DFT results

m-ZrO2, vacancy-Sc pair (V_O–Sc_Zr), charge +2, spin 1/2, on the O site with 3 Zr at a mean 2.09 Å, about C1 symmetry, nucleus: Zr with 7 O at 2.04 to 2.28 Å, 4.66 Å from the atom with the most spin | PBEsol on HSE06 geometries | quadrupole coupling eQVzz/h of ⁹¹Zr: -25.1 MHz | net spin on the atom (in its Voronoi cell): 0.002 electrons